Calculated properties

With r2SCAN, we obtain for a (110)-oriented Bi2In3Sr2 surface (space group C2/m) (4.7 Å film) a work function of 3.2 eV. With PBEsol, we obtain for a (010)-oriented BiCu2Ba2S5 surface (space group C2/m) (4.0 Å film) a work function of 4.3 eV. With r²SCAN+SOC, we obtain for a (11-20)-oriented Hf4SbAsP2 surface (space group P-6m2) (9.3 Å film) a work function of 4.0 eV. With r²SCAN+rVV10, we obtain for a (100)-oriented IrCoLaGe2 surface (space group I-4m2) (6.1 Å film) a work function of 3.8 eV. With r2SCAN, we obtain for a thin (100)-oriented layer of Bi3Pd2Sr2 (about 11 Å thick (on the ordered crystal's own axes), with As for the outermost Bi) (remark: doubtful) a work function of 2.9 eV. With r²SCAN+rVV10, we obtain for the (100) surface of Ru5Rh (space group C2/m) (12.3 Å film) a work function of 5.2 eV. With PBEsol, we obtain for a (110)-oriented In3Pd2Ca2 surface (space group C2/m) (8.0 Å film) a work function of 3.2 eV. Calculations on the (001) surface of MnAlSi (space group P4/nmm) (11.4 Å film) with PBEsol yield a work function of 4.7 eV.